Simulation summary

r2SCAN meta-GGA run on Ir₉Te₂ (space group P3̄1m, no. 162), no spin finished: calculated bandgap energy = 0.00 eV
HSE06 hybrid DFT run on As₂TeSeS (space group P2₁/m, no. 11) finished: calculated bandgap energy = 0.91 eV
DFT (PBEsol) run on Li₂Pd₂H (space group Cmce, no. 64) finished: calculated bandgap energy = 0.00 eV
r2SCAN meta-GGA run on FeBe3 (space group Pmmn) finished: calculated bandgap energy = 0.00 eV
r2SCAN+rVV10 run on In₂TeS₅ (space group P1̄, no. 2) finished: calculated bandgap energy = 2.13 eV
r2SCAN meta-GGA run on Ba2CaC6O6N6 (space group R-3) finished: calculated bandgap energy = 5.08 eV
HSE06 hybrid DFT run on Ge₂MoO₆ (space group Pbcn, no. 60) finished: calculated bandgap energy = 1.64 eV
r2SCAN+U run on Y₃NiO₆ (space group Cmc2₁, no. 36) finished: calculated bandgap energy = 1.61 eV